First-principles data

Within r²SCAN, the (101) surface of Zr4C2O in C2/m is found to have a surface energy of 1.9 J/m2. The (010) surface of NiPt2 in Pnma was studied in r²SCAN, where its surface energy equals 1.9 J/m2. Within r2SCAN+rVV10, the orthorhombic PrS3Sm(100) surface in Pnma is found to have a surface energy of 0.7 J/m2. Within r²SCAN, the orthorhombic IrMnSi(001) surface in Pnma is found to have a surface energy of 2.0 J/m2.